Simulation summary

Calculations on gaseous ZrCl2(dmae) (name: dichloro(2-dimethylaminoethoxo)zirconium) with ωB97M-V//ωB97X-D3(BJ) (remark: not checked against measurements) yield an adiabatic electron affinity of 0.57 eV.